Calculated properties

PBEsol gives Ta3Mo5 (space group I4mm) a computed bandgap of 0.00 eV. r2SCAN gives Hf3ZrBi2As2 (space group P3m1) a computed bandgap of 0.00 eV. HSE06 predicts that a (11-20)-oriented Li2TiN2 surface (space group P-3m1) (film 4.6 angstroms in thickness) has a computed bandgap of 2.04 eV. PBEsol gives the (110) surface of Co2GaAl (space group Fm-3m) (10.0 Å film) a computed bandgap of 0.00 eV. HSE06 gives a (11-20)-oriented FeIr2Pd surface (space group R-3m) (film 6.7 angstroms in thickness) a computed bandgap of 0.00 eV. HISS gives W2S3Te (space group P2/m) a computed bandgap of 1.33 eV. HSE06 predicts that a (11-20)-oriented TiTaAlN surface (space group P-6m2) (film 4.5 angstroms in thickness) has a computed bandgap of 0.00 eV. HSEsol predicts that a film with its surfaces parallel to the (010) planes of Ir2Pt (ca. 12 Å thick, outermost iridium exchanged for rhodium) has a computed bandgap of 0.00 eV. PBEsol+DMFT gives ScZr2NbC4 (space group Imma) a computed bandgap of 0.00 eV. HSE06 gives a (101)-oriented Hf2CN surface (space group I4_1/amd) (film 8.1 angstroms in thickness) a computed bandgap of 0.00 eV. HSE06 gives Ta3Ag2 (space group Fmmm) a computed bandgap of 0.00 eV. LDA predicts that the (10-10) surface of Ti3Mo3Ge2Si (space group P-62m) (12.0 Å film) has a computed bandgap of 0.00 eV. HSE06 predicts that a (110)-oriented TiTa2NbC4 surface (space group P4/mmm) (film 4.4 angstroms in thickness) has a computed bandgap of 0.00 eV. PBEsol gives Pd3Te3Se (space group Cm) a computed bandgap of 0.00 eV. HSE06 gives LaTlSeTe (space group R3m) a computed bandgap of 1.89 eV. HSE06+D3 gives NaTaOCl4 (space group C2/m) a computed bandgap of 4.18 eV.